Calculated properties

Within r2SCAN, a Si vacancy with 2 N in place of 2 C beside it near the interface of SiO2 on the polar faces of 4H-SiC (3.2 Å into the 4H-SiC from its (0001) silicon-face interface with SiO2 (interface 1)) (remark: one site in one model; a broken-symmetry spin state; the same calculation in HSE06 missed its lab check) is found to have a 0/-1 CTL referenced to the 4H-SiC VBM of 1.01 eV.